Formula; System; Method; Remark; Stable charge state at the a-InGaZnO4 VBM [e]; Defect charge state with the Fermi level at the conduction band edge of amorphous InGaZnO4 [e]
O-deficient site (V_O) with 2 H added, close to the a-SiO2/a-InGaZnO4 interface; 0.8 Å into the amorphous InGaZnO4 from interface 1; TASK; "one site in one model; shallow levels aren't counted; the passivant doesn't stay bonded at the defect; includes a wider rearrangement of the stack; its depth differs with its charge"; 4; 2
O_i point defect near the interface of a-Al2O3 on a-InGaZnO4; 0.5 Å into the amorphous InGaZnO4 from interface 1, bonded to 1 O at charge +2, bonded to 2 Ga + 1 Zn at charge -2; HSE06 hybrid DFT; "one site in one model; shallow levels aren't counted; includes a wider rearrangement of the stack; the defect moves or rebonds away from this site"; 2; -2